{"formula": "alpha-LaS₂", "sg": "P2₁/c, No. 14", "xc": "PBEsol", "lowest Γ-point phonon frequency excluding acoustic modes (imaginary reported as negative) [cm^-1]": 70.20, "isotropic average of the lattice thermal conductivity tensor at 300 K [W/(m K)]": 3.725, "Tr(κL)/3 at 300 K with zero isotopic mass variance [W/(m K)]": 3.736}